With B3LYP-D4/C-PCM with no outer waters, we obtain for aqueous [Ta(C5H8NO4)(OH)4(H2O)] (octahedral, singlet, ligand bound by 1 carboxyl O, protonated at amine N; ligand, in any protonation state: L-glutamate) a Ta–O(carboxyl) bond length of 2.025 angstrom, a shortest bond distance r(Ta–OH) of 1.922 angstrom, a length of the longest tantalum–hydroxide bond of 1.996 angstrom and a Ta–OH2 bond length of 2.238 angstrom.